Calculated properties

| Crystal | Theory | Al-H distance to the leaving ligand in the reactant [Å] | Total Wiberg-Mayer bond order to the leaving ligand | Relaxed force constant of the bond that breaks [N/m] | Bader charge on the leaving ligand in the reactant [e] | Electronic dissociation energy to unrelaxed fragments [kJ/mol] |
|---|---|---|---|---|---|---|
| gas-phase reaction AlHI2 → AlI2 + H | PBE0-D3(BJ) | 1.568 | 0.88 | 224 | -0.69 | 327 |
| gas-phase reaction AlH2F → AlHF + H | PBE0-D3(BJ) | 1.574 | 0.90 | 221 | -0.72 | 348 |
| gas-phase reaction AlH2(OtBu) → AlH(OtBu) + H | PBE0-D3(BJ) | 1.584 | 0.88 | 210 | -0.74 | 347 |